Simulation summary

With RPBE, we obtain for the (110) surface of TaWMo (Fmm2) (6.6 Å film) a N(E) within ~0.2 eV of EF of 1.089 states/eV per atom.
With DFT-r2SCAN, we obtain for ordered SnS1.25Te0.5Se0.25 (Cm, #8) an average nearest-neighbor distance around Se (CN = 3) of 2.740 Å and an average nearest-neighbor distance around Te (CN = 3) of 2.906 Å.
Calculations on neutral F at an interstitial site in hexagonal zinc monosulfide (in the zinc-rich limit, using a cell of 36 atoms) with DFT-PBEsol yield a ΔEf of -1.22 eV.
Calculations on Sb2STe2 (C2/m, #12) with DFT-PBE yield an arithmetic mean of the Voigt and Reuss shear moduli of 10.07 GPa and a Hill Young's modulus EH of 24.47 GPa.